Simulation summary

| Compound | Symmetry | System | Functional | Remark | Result |
|---|---|---|---|---|---|
| Ru-Ni-Al compound Ru2NiAl3 | P-3m1 | external pressure of 7.5 GPa | DFT (PBEsol) | without LO-TO splitting | top optical phonon 385 cm⁻¹ |
| silver barium bromide (AgBa2Br5) | C2/c | using the AgPb2Br5 cell parameters | DFT (r2SCAN) | - | lowest optical phonon at the zone centre (negative if imaginary) 28.03 cm⁻¹; mean electronic relative permittivity 3.862; long-wavelength refractive index (mean over directions) 1.965 |